DFT results

| Crystal | Symmetry | Method | Remark | Energy of mixing from CaBi and PtBi in the P63/mmc structure [meV/atom] |
|---|---|---|---|---|
| Ca-Pt-Bi compound CaPtBi₂ | P6̄m2, #187 | RPA@r2SCAN | doubtful: it includes the strain energy of another functional's geometry | 207.4 |